Simulation summary

[WC] trigonal Sr₂CN₂F₂ (P-3m1), +0.5% uniaxial strain parallel to [1-100]: volume = 17 Å³/atom
[PET-OMat-S (machine-learned potential)] orthorhombic TaW₃Mo₄ (Pmmm): volume = 16 Å³/atom
[r2SCAN+rVV10] monoclinic Ba₂CdB₂O₆ (C2/m), +3% uniaxial strain parallel to [010]: volume = 14 Å³/atom
[LDA] orthorhombic WReSSe₃ (Pmn2₁): volume = 19 Å³/atom